DFT results

Compound	Symmetry	Method	Result
Nb4Ta3Mo2	P-3m1, #164	r²SCAN	lowest zone-centre optic mode frequency (negative when imaginary) 79.44 cm^-1
BaSr2Pb3Se4S2	C2	HSE	avg. distance from S to its 6 NNs 3.076 Å; avg. distance from Se to its 6 NNs 3.132 Å